Crystal, Case, Theory, Remark, Initial-state contribution to the O 1s binding energy shift from the average over O atoms in the defect-free film [eV], "O 1s binding energy shift in the initial-state approximation, relative to the same atom without the defect [eV]"
low-density amorphous InGaZnO4 (5.24 g/cm³), "O atom (bonded to 2 Ga and 1 Zn; 3.56 Å from the defect) at an O vacancy (charge +2; the missing O was bonded to 2 In, 1 Ga and 1 Zn; nearest metals Zn at 1.9 Å, Ga at 2.0 Å, In at 2.3 Å, In at 3.1 Å and In at 3.6 Å)", r²SCAN, "not checked against measurements; a learned potential made the glass; includes a lasting rearrangement of the glass; without the cell's charged background, about 0.2 eV higher per unit of positive charge; with the core hole its sign may differ", 0.15, -0.03